Ag2LiCl2Br (P3m1), (11-20) surface, 5.8 Å film; PBE+D3; ionization potential: 6.36 eV
HfSeS (P3m1), isolated sheet, thickness of 3 layers; PBE+D3(BJ) (remark: doubtful); ionization potential: 5.61 eV
(11-20)-oriented HfSiC2 surface (R3m), 9.9 Å thick; HSE06@PBE; ionization potential: 4.13 eV
MoSSe (P63mc), isolated sheet, thickness of 2 layers; PBE+D3(BJ) (remark: doubtful); ionization potential: 4.46 eV
strontianite (SrCO3) (Pnma), (001) surface, 16.8 Å film; LAK; ionization potential: 4.83 eV
(11-20)-oriented AlB2P2Sb surface (P3m1), 7.2 Å thick; DFT-PBE; ionization potential: 4.89 eV
(010)-oriented α-V2O5 surface, 17.5 Å thick; revTPSS; ionization potential: 6.58 eV
(11-20)-oriented RbO3Cl surface (R3m), 9.1 Å thick; HSE06@PBE; ionization potential: 7.40 eV